formula	space group	case	theory	result
α-GeSe	Pnma	Mg on Ge's site	DD-RSH-CAM	dNN(Mg–Se) at q = 0 2.58 Å; Δr(Mg) from the lattice site, q = 0 0.47 Å
hexagonal CdSe	-	Mg interstitial (Mg_i)	DD-RSH-CAM	dNN(Mg–Se) at q = +2 2.73 Å